Computed values

HSE06 on r2SCAN geometries run on low-density a-InGaZnO₄ model with ρ = 5.24 g·cm⁻³, In atom (neighbours O at 2.01, 2.04, 2.11 and 2.12 Å; nearest metal Ga at 3.05 Å; 2.68 Å from the defect) at an O vacancy (charge +1; the missing O was bonded to 1 In, 2 Ga and 1 Zn; nearest metals Ga at 1.8 Å, Ga at 1.9 Å, In at 2.7 Å, Zn at 2.9 Å and Zn at 3.7 Å) (remark: not checked against measurements; a learned potential made the glass; this method's Ga and In couplings were 30 to 70% too small in two measured radicals; the isotropic part lacks core polarization; this form is never the stable one in HSE06) finished: A_iso(¹¹⁵In) = -64.8 MHz, ¹¹⁵In hyperfine interaction along the principal axis of weakest coupling = -60.6 MHz, middle eigenvalue of the In-115 hyperfine matrix (ordered by magnitude) = -66.0 MHz, principal value of A(¹¹⁵In) with the largest magnitude = -67.8 MHz